1. TiPd<sub>2</sub>Sn, (100) film, film thickness ca. 8 Å, Miller indices {110} in the underlying tetragonal lattice, Rh substitution at the outermost Pd positions: HSE06 (remark: doubtful) vacuum work function 4.00 eV
2. PdAg<sub>3</sub>(10-10) surface (space group P6<sub>3</sub>/mmc), 9.8 Å thin film: PBEsol (remark: doubtful) near-Fermi-level density of states (DOS, window half-width ≈ 0.2 eV) 0.334 states/eV per atom
3. Ba<sub>2</sub>In<sub>3</sub>Ga<sub>4</sub>Sn (space group P-4m2), point defect In<sub>Ga</sub><sup>×</sup> (site 3 of 3), 30-atom host supercell, chemical potentials taken from the elemental phases: PBEsol formation energy 0.16 eV
4. HfWSi (space group Pnma): optB88-vdW near-Fermi-level density of states (DOS, window half-width ≈ 0.4 eV) 0.394 states/eV per atom
5. Ca<sub>2</sub>Zn<sub>3</sub>In (space group Cm), point defect Ag<sub>In</sub>, 1 out of 4: PBEsol substitution energy E<sub>sub</sub> 0.36 eV
6. GaF<sub>3</sub> (space group R-3m): r2SCAN Hill-averaged shear modulus G<sub>H</sub> 62.37 GPa, Hill-averaged Young's modulus 161.2 GPa, Debye temperature Θ<sub>D</sub> from the average sound velocity 557.6 K
7. Mn<sub>3</sub>Si(100) surface (space group Pmmn), 8.2 Å thin film: PBEsol (remark: doubtful) near-Fermi-level density of states (DOS, window half-width ≈ 0.2 eV) 0.985 states/eV per atom, spin polarization P close to the Fermi level -2.18 %, largest atomic spin magnetic moment 2.399 μ_B
8. Y2Pt4InAl (space group P-3m1): PBEsol near-Fermi-level density of states (DOS, window half-width ≈ 0.2 eV) 0.522 states/eV per atom, Hill-averaged shear modulus G<sub>H</sub> 44.14 GPa, Hill-averaged Young's modulus 120.0 GPa, elastic stiffness constant C<sub>11</sub> 205.3 GPa, elastic stiffness constant C<sub>12</sub> 138.1 GPa, elastic stiffness constant C<sub>13</sub> 100.9 GPa
9. RuRhZnSn (space group F-43m): PET-OMAD-S (machine-learned potential) bulk modulus K 187 GPa
10. Zr<sub>5</sub>Ga<sub>4</sub> (space group P6<sub>3</sub>/mcm), point defect Na<sub>Zr</sub> (14-fold site), 1 out of 20: PBEsol near-Fermi-level density of states (DOS, window half-width ≈ 0.4 eV) 0.853 states/eV per atom
11. ZrNb4CrC6 (space group P2/m): r2SCAN (remark: not the ground state) lattice parameter along the a axis 5.483 Å, unit cell dimension b 3.177 Å, c 7.772 Å
12. Rb2OsF2Cl4 (space group C2/m), neutral Cl vacancy, 36-atom cell, from the pure elements: HSE06 (remark: doubtful: it includes the strain energy of another functional's geometry) formation energy 2.84 eV